Computed values

Q: What does ωB97X-D3(BJ) give for gaseous NbF5(py)⁺ (doublet, cation of: pentafluoro(pyridine)niobium)?
A: The shortest Nb-F distance (center to ligand) is 1.816 Å, the longest Nb-F distance (center to ligand) is 1.870 Å, the Nb-N distance is 2.448 Å, the smallest F-Nb-F angle is 86 degrees, the largest F-Nb-F angle is 153 degrees and the smallest F-Nb-N angle is 76 degrees.